First-principles data

| compound | theory | remark | result |
|---|---|---|---|
| Σ33 (554)[1-10] symmetric tilt grain boundary in fcc Cu | DFT (r2SCAN) | - | shortest Cu-Cu distance 2.36 Å |
| the gas-phase dissociative electron attachment e⁻ + ZrCl4(PH3) → ZrCl3(PH3)⁻ + Cl | r2SCAN-D4//ωB97X-D3(BJ) | not checked against measurements | thermochemical threshold energy at 0 K 3.22 eV |